Calculations on the barium iron cobalt oxide Ba2FeCoO6 (space group Fm-3m) with GGA-PBEsol yield a net magnetic moment μ of 0.63 μ_B/atom.

With r²SCAN, we obtain for Ti6Mn5Al intermetallic (space group Immm) (remark: doubtful: it includes the strain energy of another functional's geometry) a formation energy per atom of -0.13 eV/atom.

Calculations on Si3ZrO8 (space group P-42m) with GGA-PBEsol (remark: without LO-TO splitting) yield a highest-frequency Γ mode without LO–TO splitting of 921 1/cm.

With HSE12, we obtain for the magnesium cadmium mercury telluride MgCdHg2Te4 (space group P3m1) a calculated Eg^dir of 1.033 eV.

Calculations on AsS (space group Cmc21) with mBEEF yield a D(E) averaged from about 0.4 eV below to about 0.4 eV above EF of 0.403 states/eV per atom.

Calculations on Ge2S3Se (space group Cm) with HSE06+D3(BJ) yield a calculated Eg^dir of 2.863 eV.

With r²SCAN, we obtain for the lutetium silver selenide LuAgSe2 (space group P-421m) a θD^el of 231.2 K.

With WC, we obtain for the platinum telluride Pt3Te2 (space group R32) (+1.5% biaxial strain parallel to (11-20)) a D(E) averaged from about 0.2 eV below to about 0.2 eV above EF of 0.333 states/eV per atom, an E_strained − E_unstrained of 4.867 meV atom⁻¹ and an average in-plane normal stress (+ tensile, − compressive) of 2.379 GPa.

With rSCAN, we obtain for the iridium germanide IrGe (space group Pnma) (6 GPa) a D(E) averaged from about 0.2 eV below to about 0.2 eV above EF of 0.487 states/eV per atom.

Calculations on Rh5Co intermetallic (space group P-3m1) (+1% biaxial strain parallel to (0001)) with r²SCAN yield a D(E) averaged from about 0.2 eV below to about 0.2 eV above EF of 1.203 states/eV per atom, a spin polarization near EF of -14.01 % and a max. atomic spin moment ms of 2.189 μ_B.

With EV93, we obtain for Na2AlH5 (space group P4/mmm) (+1.2% biaxial strain in the (110) plane) an effective mass of electrons of 0.48 m_0.

Calculations on CaP2GeO6 (space group R-3) with MACE-MPA-0 (machine-learned potential) (remark: doubtful: it relaxed to a cell whose proportions differ from the given one's by over 8%) yield an average volume per atom of 14.1 Å^3/atom.

With SevenNet-0 (machine-learned potential), we obtain for CoPt2Pd3 intermetallic (space group R32) (remark: without LO-TO splitting) a highest-frequency Γ mode without LO–TO splitting of 173 1/cm.

With MS2, we obtain for the lead mercury sulfide PbHg2S3 (space group Cc) a calculated E_gap of 1.23 eV.

With MN15-L, we obtain for Li5CuO2Te (space group P4/mmm) a calculated E_gap of 1.36 eV.

With PET-MAD-S 1.6 (machine-learned potential), we obtain for Bi2AlS4I (space group C2/m) (-2% biaxial strain in the (001) plane) an E_strained − E_unstrained of 5.459 meV atom⁻¹ and an average in-plane normal stress (+ tensile, − compressive) of -1.717 GPa.